Computed values

Crystal	Space group	Case	Functional	Remark	Surface energy [J/m2]
Bi1 Hf1 Pt1(110) surface	I4mm, no. 107	12.1 Å film	SevenNet-0 (machine-learned potential)	-	0.73
Mg2 O4 Sn1 Zn1(110) surface	I4mm, no. 107	8.7 Å film	PBE	doubtful: it includes the strain energy of another functional's geometry	0.21
Ge1 Pb1(110) surface	F-43m, no. 216	13.7 Å film	PET-OMAD-S (machine-learned potential)	-	0.59
As3 Ga3 In1 Sb1(010) surface	Cm, no. 8	8.3 Å film	PET-OMAD-S (machine-learned potential)	-	0.52